Mg2AgGe in P4/mmm by r2SCAN meta-GGA => mean Bader charge (Mg) 1.57 e, mean Bader charge (Ag) -1.54 e, mean Bader charge (Ge) -1.61 e
(NH4)2PtCl6 in Fm-3m by r2SCAN+rVV10 => mean Bader charge (N) -1.13 e, mean Bader charge (H) 0.49 e, mean Bader charge (Pt) 1.08 e, mean Bader charge (Cl) -0.46 e
C₄H₁₀CdN₆OS₂ in P2/c by r2SCAN+rVV10 => mean Bader charge (Cd) 1.06 e, mean Bader charge (C) 0.94 e, mean Bader charge (O) -1.24 e, mean Bader charge (N) -1.37 e, mean Bader charge (H) 0.51 e, mean Bader charge (S) -0.25 e
Au₂Pd₅Fe in I4/mmm by r2SCAN meta-GGA => mean Bader charge (Fe) 0.90 e, mean Bader charge (Pd) -0.06 e, mean Bader charge (Au) -0.30 e
Mg₃Cs₂GeAs₄ in C222 by r2SCAN+rVV10 => mean Bader charge (Cs) 0.77 e, mean Bader charge (Mg) 1.59 e, mean Bader charge (Ge) 0.34 e, mean Bader charge (As) -1.66 e
CuC₂N₈·H₂O in C2/c by r2SCAN meta-GGA => mean Bader charge (Cu) 1.20 e, mean Bader charge (C) 1.09 e, mean Bader charge (O) -1.21 e, mean Bader charge (N) -0.42 e, mean Bader charge (H) 0.62 e
BaAgAs in P-6m2 by r2SCAN+rVV10 => mean Bader charge (Ba) 1.33 e, mean Bader charge (Ag) -0.21 e, mean Bader charge (As) -1.12 e
GaCuRh₂Sc₄ in R-3m by r2SCAN meta-GGA => mean Bader charge (Sc) 1.54 e, mean Bader charge (Rh) -1.95 e, mean Bader charge (Cu) -1.08 e, mean Bader charge (Ga) -1.15 e
AuLaSrSe₂S in Cmcm by r2SCAN+rVV10 => mean Bader charge (Sr) 1.54 e, mean Bader charge (La) 1.83 e, mean Bader charge (Au) -0.19 e, mean Bader charge (Se) -1.06 e, mean Bader charge (S) -1.07 e
Ag₂TlAsCl₆ in R3 by r2SCAN+rVV10 => mean Bader charge (Tl) 0.77 e, mean Bader charge (Ag) 0.62 e, mean Bader charge (As) 1.36 e, mean Bader charge (Cl) -0.56 e
Rb4K3LiBr8 in R-3m by r2SCAN+rVV10 => mean Bader charge (Rb) 0.83 e, mean Bader charge (K) 0.83 e, mean Bader charge (Li) 0.94 e, mean Bader charge (Br) -0.84 e
BaY2Cl8 in C2/c by r2SCAN+rVV10 => mean Bader charge (Ba) 1.63 e, mean Bader charge (Y) 2.18 e, mean Bader charge (Cl) -0.75 e
GaPt₈La₃ in R3m by r2SCAN meta-GGA => mean Bader charge (La) 1.62 e, mean Bader charge (Pt) -0.65 e, mean Bader charge (Ga) 0.34 e
MgRhIr2B in P4/mmm by r2SCAN meta-GGA => mean Bader charge (Mg) 1.66 e, mean Bader charge (Rh) -0.33 e, mean Bader charge (Ir) -0.69 e, mean Bader charge (B) 0.06 e
Nb₂K₃S₁₁ in C2/c by r2SCAN+rVV10 => mean Bader charge (K) 0.85 e, mean Bader charge (Nb) 1.93 e, mean Bader charge (S) -0.58 e
NiMn₂N in P6₃/mmc by r2SCAN meta-GGA => mean Bader charge (Mn) 1.00 e, mean Bader charge (Ni) -0.49 e, mean Bader charge (N) -1.50 e
Ga₂PtRu in P4/mmm by r2SCAN meta-GGA => mean Bader charge (Ru) -0.46 e, mean Bader charge (Pt) -0.99 e, mean Bader charge (Ga) 0.73 e
PaCuCsS₄ in P2₁/m by r2SCAN+rVV10 => mean Bader charge (Cs) 0.81 e, mean Bader charge (Cu) 0.51 e, mean Bader charge (Pa) 2.31 e, mean Bader charge (S) -0.91 e
GaFe₄V in Cmmm by r2SCAN meta-GGA => mean Bader charge (V) 0.86 e, mean Bader charge (Fe) -0.16 e, mean Bader charge (Ga) -0.23 e
Pd₆Ba₃Sb₂As in P-3m1 by r2SCAN+rVV10 => mean Bader charge (Ba) 1.34 e, mean Bader charge (Pd) -0.47 e, mean Bader charge (Sb) -0.56 e, mean Bader charge (As) -0.04 e
Ti₅CaBa₄O₁₅ in P4/mmm by r2SCAN meta-GGA => mean Bader charge (Ba) 1.57 e, mean Bader charge (Ca) 1.65 e, mean Bader charge (Ti) 2.33 e, mean Bader charge (O) -1.30 e
RbTlInCl6 in P312 by r2SCAN+rVV10 => mean Bader charge (Rb) 0.89 e, mean Bader charge (Tl) 1.05 e, mean Bader charge (In) 1.76 e, mean Bader charge (Cl) -0.62 e
CsTlN₂O₆ in C2/c by r2SCAN meta-GGA => mean Bader charge (Cs) 0.92 e, mean Bader charge (Tl) 0.87 e, mean Bader charge (N) 0.88 e, mean Bader charge (O) -0.59 e
AlPbNaF₆ in P-31c by r2SCAN meta-GGA => mean Bader charge (Na) 0.90 e, mean Bader charge (Pb) 1.67 e, mean Bader charge (Al) 2.64 e, mean Bader charge (F) -0.87 e
Zn₂Ag₂SrBa in P-3m1 by r2SCAN meta-GGA => mean Bader charge (Ba) 1.22 e, mean Bader charge (Sr) 1.36 e, mean Bader charge (Ag) -0.92 e, mean Bader charge (Zn) -0.37 e
CoC₆O₂N₆H₈ in C2/m by r2SCAN+rVV10 => mean Bader charge (Co) 1.49 e, mean Bader charge (C) 1.32 e, mean Bader charge (O) -1.19 e, mean Bader charge (N) -1.43 e, mean Bader charge (H) 0.20 e
MnRb₂H₅ in P4/mmm by r2SCAN meta-GGA => mean Bader charge (Rb) 0.81 e, mean Bader charge (Mn) 1.15 e, mean Bader charge (H) -0.55 e
RhLa₂Ge₂ in C2/m by r2SCAN meta-GGA => mean Bader charge (La) 1.41 e, mean Bader charge (Rh) -1.09 e, mean Bader charge (Ge) -0.87 e
CoMnScP₂ in I-4m2 by r2SCAN meta-GGA => mean Bader charge (Sc) 1.62 e, mean Bader charge (Mn) 0.26 e, mean Bader charge (Co) -0.14 e, mean Bader charge (P) -0.87 e
Ru₂MgY₂ in P4/mbm by r2SCAN meta-GGA => mean Bader charge (Y) 1.53 e, mean Bader charge (Mg) 1.38 e, mean Bader charge (Ru) -2.22 e
Sc₃CO₂ in Immm by r2SCAN meta-GGA => mean Bader charge (Sc) 1.76 e, mean Bader charge (C) -2.23 e, mean Bader charge (O) -1.52 e
maghrebite (MgAl₂(AsO₄)₂(OH)₂·8H₂O) by r2SCAN meta-GGA => mean Bader charge (Mg) 1.78 e, mean Bader charge (Al) 2.61 e, mean Bader charge (H) 0.63 e, mean Bader charge (As) 2.86 e, mean Bader charge (O) -1.34 e